Q: What does r2SCAN+U shifted to the HSE06 gap give for CoCa2F7 (space group Pnma, No. 62)?
A: The refractive index at 589 nm (along a) is 1.55, the refractive index at 589 nm (along b) is 1.50 and the refractive index at 589 nm (along c) is 1.53.

Task: estimate the r2SCAN+rVV10 shifted to the HSE06 gap result for C30H24N4O2 (space group P1, No. 1).
Answer: refractive index at 589 nm (at 37° from b) 1.66, refractive index at 589 nm (at 43° from c) 1.97 and refractive index at 589 nm (at 28° from a) 2.27

Q: What does r2SCAN+U shifted to the HSE06 gap give for TiUF7 (space group P2_1, No. 4)?
A: The refractive index at 589 nm (perpendicular to the ab plane) is 1.60, the refractive index at 589 nm (along b) is 1.75 and the refractive index at 589 nm (along a) is 1.78.

Q: What does r2SCAN+U shifted to the HSE06 gap give for Ba2FeMoO6 (barium ferromolybdate) (space group Immm, No. 71)?
A: The refractive index at 589 nm (along a) is 2.07, the refractive index at 589 nm (along b) is 2.19 and the refractive index at 589 nm (along c) is 2.04.

Task: estimate the r2SCAN shifted to the HSE06 gap result for CdAg2SiO4 (space group I-4, No. 82).
Answer: refractive index at 589 nm (across c) 2.10 and refractive index at 589 nm (along c) 2.08

Task: estimate the r2SCAN+U shifted to the HSE06 gap result for Mn2SiP4O14 (space group C2/c, No. 15).
Answer: refractive index at 589 nm (at 18° from c) 1.60, refractive index at 589 nm (at 32° from a) 1.61 and refractive index at 589 nm (along b) 1.63

Task: estimate the r2SCAN+rVV10 shifted to the HSE06 gap result for monocarboaluminate (Ca4Al2(CO3)(OH)12·5H2O).
Answer: refractive index at 589 nm (at 37° from b) 1.56, refractive index at 589 nm (at 46° from c) 1.58 and refractive index at 589 nm (at 20° from a) 1.58

Task: estimate the r2SCAN+U+rVV10 shifted to the HSE06 gap result for MoTlCl6 (space group R-3m, No. 166).
Answer: refractive index at 589 nm (across c) 2.87 and refractive index at 589 nm (along c) 2.53